{"compound": "Ag2HgGeTe4", "space_group": "I-42m, tetragonal", "method": "DFT-HSE06", "calculated minimum direct band gap [eV]": 0.229}